Calculated properties

| crystal | case | theory | remark | N 1s BE (vs. E_vac of the adsorbate-free surface, one-point calibration to experiment) [eV] |
|---|---|---|---|---|
| aminated monoclinic HfO2(001) (bridging NH2: 3.8 nm⁻², bridging OH: 3.8 nm⁻²) | surface N atom (bonded to 2 H and Hf, and to Sn of the adsorbate; 0.5 Å above the adsorbate-free surface's top heavy atom) beside reacted Sn(NMe2)4 (turned into C8H25N4Sn (with H from the slab, on Hf and N)), 0.95 nm⁻² coverage | HSE06 ΔSCF on r2SCAN+rVV10 geometries | its lab check passed, but had no case like this; the surface is metastable, as it has a lower form; other products may be lower | 402.55 |